{"formula": "ScYB2N4", "sg": "Cm, no. 8", "xc": "GGA-PBE", "remark": "doubtful", "harmonic mean of the directional hole effective masses [m0]": 1.204}
{"formula": "breithauptite (nickel antimonide)", "xc": "r2SCAN meta-GGA", "remark": "without LO-TO splitting", "highest optical phonon frequency at Γ [1/cm]": 257}
{"formula": "TeSe", "sg": "Cmcm, no. 63", "xc": "BLYP", "computed electronic band gap [eV]": 0.00, "experimental value": "Se0.5Te0.5 (alloy, P3121): optical gap 0.75 eV (approximate, nominal composition, optical absorption)"}
{"formula": "PdRb2C2", "sg": "P-3m1, no. 164", "case": "(0001)-plane biaxial strain: +0.75%", "xc": "GGA-PBE", "lowest optical-branch frequency at the BZ center (negative for an imaginary mode) [1/cm]": 36.77, "average ε_∞": 5.055, "polarization-averaged long-wavelength refractive index": 2.248}
{"formula": "Ni4Si3Ge", "sg": "Pm, no. 6", "case": "(010)-plane biaxial strain: -2.25%", "xc": "GGA-PBE", "V/N [A^3/atom]": 12.4}
{"formula": "Cu2CaGe2", "sg": "I4/mmm, no. 139", "xc": "SCAN", "density of states within about 0.2 eV of the Fermi energy [states/eV per atom]": 0.294}
{"formula": "cubic lead(II) fluoride", "case": "initially fluorite-type", "xc": "r2SCAN meta-GGA", "remark": "doubtful: it includes the strain energy of another functional's geometry", "total energy with respect to the Pnma structure [meV/atom]": -2.24}
{"formula": "ZnHgSSe", "sg": "R3m, no. 160", "xc": "Stillinger-Weber (force field)", "lowest optical-branch frequency at the BZ center (negative for an imaginary mode) [1/cm]": 74.99}